With RPBE//rev-vdW-DF2, we obtain for scission of TiI₂* into TiI* and I* on γ-TiAl(110) terminated by Al (remark: this method puts whole depositions too far uphill; may include the slab's own magnetism) an energy change of the surface reaction, each species adsorbed on its own of 0.57 eV.
With HSE06 hybrid DFT, we obtain for interstitial H in amorphous Ga2O3 (180-atom sample no. 5) (remark: a learned potential made the glass; not checked against measurements; the RPA puts such levels lower in energy) an E_CBM − ε(+1/-1) for the lowest-energy site at each q (hydride only at q = -1) of -0.09 eV and a thermodynamic (+1/-1) level measured downwards from the conduction band minimum, with the site optimized separately for each charge state of 0.20 eV.
Calculations on an In atom (neighbours O at 2.11, 2.16, 2.19 and 2.29 Å; H at 1.77 Å; nearest metal Zn at 3.12 Å; 1.77 Å from the defect) at interstitial H (charge -1; as H on metal; nearest metals In at 1.8 Å, In at 2.9 Å, Zn at 3.3 Å, In at 3.4 Å and Zn at 3.5 Å) in InGaZnO₄ in a low-density amorphous state at 5.24 g/cm³ with HSE06 on r2SCAN geometries (remark: such values missed their lab check, which had only other elements; a learned potential made the glass; usually not the lowest form at this charge) yield a C_Q(¹¹⁵In) of -334 MHz and an asymmetry parameter η of the electric field gradient tensor of 0.76.
With HSE06+D3(BJ)//r2SCAN+rVV10, we obtain for a 4-atom Mo cluster on the bare, p(2×2)-reconstructed Si(100) surface with buckled dimers (putative global minimum, unreacted with the surface) (remark: the same calculation in r2SCAN+rVV10 missed its lab check; an atom lies within the surface; a much lower form may have been missed; rests on an intact structure that is metastable against reacting with the surface; the program warned about an electronic state) an energy gain per atom on clustering of isolated adatoms (positive if clustering is favourable) of 0.88 eV, an E_bind per atom, free-atom reference (positive = stable) of 4.64 eV and an energy required to break up into separate 2- and 2-atom clusters on the surface of 0.75 eV.
Calculations on the reaction Si-O + CH3OH → Si-OCH3 + H-O of one molecule with one Si-O bond in SiO₂ in non-crystalline form (single site chosen for a low-energy product: bond length 1.62 Å, Si under attack with 4 O neighbors, departing O with 2 Si neighbors and a bond angle of 143°) with r2SCAN on r2SCAN+rVV10 geometries (remark: not checked against measurements; a learned potential made the glass) yield an E(pre-reaction complex) − E(empty glass) − E(free molecule) of -0.12 eV.
With r2SCAN with a full core hole, we obtain for an O atom (neighbours Ga at 1.81 Å (which has 4 O), Ga at 1.88 Å (5 O), Zn at 1.93 Å (5 O)) in amorphous In-Ga-Zn oxide (In:Ga:Zn = 2:1:2) (defect-free, quenched sample 3, 1 eV broadening, energy scale calibrated to ZnO's measured peak) (remark: such values missed their lab check; a learned potential made the glass) a photon energy at which the O K-edge absorption cross section first reaches 0.25 Mb of 532.66 eV, an O K-edge absorption centroid position in the 528–548 eV window of 539.25 eV, a location of the 1st of 3 maxima in the O K-edge absorption cross-section of 534.5 eV, an absorption peak position E_peak at the O K edge (peak 2 of 3) of 540.0 eV and an O K-edge XANES peak position (peak 3 of 3) of 546.1 eV.
With r2SCAN+rVV10, we obtain for a neutral Be atom on In's site in clean InP(001) with the (2×4) mixed-dimer reconstruction (2.77 nm² surface cell) (remark: includes a rearrangement of the surface) a Bader charge of the Be atom (in the second atomic layer (a fourfold site next to one cation)) of 1.60 e.
Calculations on β-Mn-type Al₂Mo₃C (r2SCAN lattice parameters and atomic positions) with r2SCAN + spin-orbit coupling yield an average Fermi velocity of 2.16 ×10⁵ m/s.
With RPBE//rev-vdW-DF2, we obtain for an adlayer of atomic F on Al-terminated Al3Ti(110) (1.4 nm² cell) (remark: not checked against measurements; the surface itself rearranges; may be far too high, as forms that rebuild the surface were set aside) an average formation energy per adsorbed species at 15.0 per square nanometre, relative to F₂ in the gas phase of -4.06 eV and an average formation energy per adsorbed species at 18.6 per square nanometre, relative to F₂ in the gas phase of -3.99 eV.
Calculations on H2O adsorbed on Al/Sc-terminated Al3Sc(111) with optB88-vdW//rev-vdW-DF2 (remark: the same calculation in rev-vdW-DF2 missed its lab check) yield an adsorption energy ΔE_ads (exothermic negative) of -0.76 eV.
Calculations on a C atom (bonded to O and 2 C, and to O of the surface) of intact adsorbed acetylacetone (enol) on clean (1̄11)-oriented monoclinic HfO₂ surface (adsorption density 0.76 nm⁻²) with PBEsol ΔSCF on r2SCAN+rVV10 geometries (remark: not checked against measurements; at best metastable, as a reacted form is lower) yield a C 1s XPS chemical shift with respect to the C atom of gaseous acetylacetone that is bonded to O and 2 C and lies 1.25, 1.43 and 1.50 Å from its non-hydrogen neighbours of 0.60 eV.
Calculations on Sb-doped monoclinic HfO₂ (P21/c) with Sb on 18.8% of cation sites and charge-compensating vacancies on 4.69% of O sites (fully relaxed Hf₂₆Sb₆O₆₁ supercell, one special quasi-random structure) with HSE06 hybrid DFT (remark: not checked against measurements) yield an orientationally averaged ε_∞ of 4.50.
Calculations on the Si–N bond-breaking reaction between HF₂⁻ and Si(OH)₂-NH in the Si3N4 model ring Si(OH)₂NH(SiH₂NH)₂ under aqueous conditions (associative pathway, 3 additional explicit waters, etchant concentration 1 mol/L) with ωB97M-V/SMD//B3LYP-D4 (remark: this method missed its lab check) yield an electronic energy of the entrance-channel complex relative to the separated-reactant asymptote of -49.7 kJ/mol, an electronic energy of the first saddle point (Si–F bond formation) measured from the separated reactants of -21.0 kJ/mol, a relative electronic energy of the adduct intermediate (separated reactants set to zero) of -78.3 kJ/mol, a TS2 electronic energy (Si-N bond breaks, vs. free reactants) of -73.9 kJ/mol and an electronic energy ΔE of the product complex referenced to the free reactants of -110.7 kJ/mol.
With r2SCAN meta-GGA, we obtain for an O atom (bonded to 2 In and 2 Zn; 3.42 Å from the defect) at an O vacancy (charge 0; the missing O was bonded to 4 In; nearest metals In at 1.7 Å, In at 1.9 Å, In at 2.1 Å, In at 2.6 Å and Zn at 3.2 Å) in amorphous In-Ga-Zn oxide (In:Ga:Zn = 5:1:3) (remark: such values missed their lab check; a learned potential made the glass; it may ionize in a larger cell) a ¹⁷O NMR quadrupolar coupling parameter C_Q of -2.56 MHz and an asymmetry parameter η of the electric field gradient tensor of 0.53.
Calculations on the reactant-complex minimum on the gas-phase potential energy surface for MoOF₄ + Si(NH₂)₄ → Mo(OSi(NH₂)₃)(NH₂)F₄ (singlet; second reactant: a molecular model of an amino group; surface modeled: silicon nitride) with PBE0-D3(BJ)//ωB97X-D3(BJ) (remark: not checked against measurements) yield a ΔH_298 with respect to the isolated reactants of -66.6 kJ/mol.
Calculations on the reaction SiHCl3(g) → SiCl3* + H* (dissociative adsorption; SiCl3 goes to the C atom and H to the Si atom) at an atom of a step's edge and the lower terrace's nearest (bare C and bare Si) on otherwise hydrogen-terminated 4H-SiC(0001) surface with steps one bilayer high (2.62 nm² surface cell) with r2SCAN+rVV10 yield a zero-point correction to E_a from the adsorbed state of -0.02 eV, a zero-point vibrational contribution to the energy of the activated complex, relative to the separated reactants of -0.02 eV, a zero-point energy correction to the adsorption energy before reaction of 0.00 eV and a ΔZPE of reaction (separated reactants → product) of 0.07 eV.
With rev-vdW-DF2, we obtain for the decomposition of CHNH* to HCN* and H* on the Sc/Si-terminated (010) surface of ScSi indexed with c < a < b (remark: this method missed its lab check) an activation barrier relative to the adsorbed reactant of 1.48 eV.
Calculations on the reaction Hf(acac)3* + F* → Hf vacancy + HfF(acac)3(g) at a top Hf atom (originally bonded to already come out onto the surface, 6.3 Å from its site, and has 6 F) on fluorinated (1̄11) surface of monoclinic HfO₂ with 18.3 F atoms per nm² (1.31 nm² cell of a rebuilt version of the surface) with r2SCAN+rVV10 (remark: not checked against measurements; crowded by its periodic images; the surface has many rebuilt forms, and lower ones may exist; the surface is metastable, as it has a lower form) yield a ΔE_des of the etch product of 4.43 eV.
Calculations on a native nitrogen interstitial in wurtzite aluminium nitride (P6₃mc, #186) (charge -3, atom: Al with 5 N at 1.85 to 2.05 Å, 2.0 Å from the defect) with r2SCAN ΔSCF (remark: such values missed their lab check, which had only other elements) yield an Al 2p core-level shift relative to the perfect crystal of -1.92 eV, an initial-state component of the aluminum 2p XPS chemical shift, referenced to the defect-free host of -1.81 eV and a final-state relaxation contribution to the Al 2p BE shift from the perfect-lattice value of -0.11 eV.
Calculations on the reaction O-H* + Ru(EtCp)2 → O-Ru(EtCp)* + EtCpH (Ru(EtCp)2 = bis(ethylcyclopentadienyl)ruthenium) at a full inhibitor layer of acetic acid (bound by AcOH + OH* → C2H3O2* + H2O; 5.7 per nm²), less one molecule per cell, on (0001) surface of wurtzite CoO bearing 5.7 bridging OH groups per square nanometre, representing cobalt native oxide (10 Pa gas pressure, 1.40 nm² cell) with transition-state theory on HSE06-D3(BJ)//r2SCAN+rVV10 (remark: not checked against measurements; from a constrained structure, not a true saddle; with estimated vibrations) yield a log10 of the net rate per site in s⁻¹ at 150 °C, ignoring competing reactions of -40.2, a log10 of the net rate per site in s⁻¹ at 250 °C, ignoring competing reactions of -32.7 and a log10 of the net rate per site in s⁻¹ at 350 °C, ignoring competing reactions of -27.6.
Calculations on a surface Mo atom (bonded to H and 10 Mo, and to B of the adsorbate; 0.1 Å above the adsorbate-free surface's top heavy atom; one of 3 alike) beside the adsorbed product of the step BH3 → BH2* + H* on pristine molybdenum (110) substrate (adsorption density 0.89 nm⁻²) with r2SCAN on r2SCAN+rVV10 geometries (remark: the product may have lower forms) yield a net Bader charge of the molybdenum atom in the ground state of 0.18 e and a QTAIM charge of Mo in the presence of the core hole, including the hole's charge of -0.29 e.
With HSE06 at r2SCAN's lattice, we obtain for silicon on the nitrogen site adjacent to a boron-on-silicon substitution in β-trisilicon tetranitride (charge +2, C1 symmetry, local vibrational mode: the highest of 2, mainly a stretch of N-B) a harmonic frequency of 1272 cm⁻¹.
With HSE06 + Boltzmann transport with a constant mean free path, we obtain for Cd₃Y (Cmcm, #63) (r2SCAN-relaxed structure, c < a < b) (remark: the same calculation in r2SCAN missed its lab check; the mean Hall coefficient's sign depends on the scattering that is assumed) an ordinary low-field Hall coefficient R_H for B ∥ a at 295 K (negative for electrons) of -0.930 ×10⁻¹⁰ m³/C, an ordinary R_H (B ∥ b, B → 0, 295 K) of -0.141 ×10⁻¹⁰ m³/C, a low-field ordinary Hall coeff. (295 K, B ∥ c, n-type negative) of 4.13 ×10⁻¹⁰ m³/C and an orientationally averaged weak-field ordinary Hall coefficient at 295 K of 1.02 ×10⁻¹⁰ m³/C.
With PBEsol on r2SCAN geometries, we obtain for the recoil ejection of F from the surface of Si₀.₅Ge₀.₅(100)(2×1) with one H at each end of every dimer, after taking up 0.8 × 10¹⁴ HF/cm² (F recoil perpendicular to and away from the surface, site 0.76 Å below the outermost atom, 1 F–Si surface bond, cell area 1.22 nm², 0 K) (remark: not checked against measurements) an energy to remove a neutral F atom to infinity without relaxation of 6.32 eV.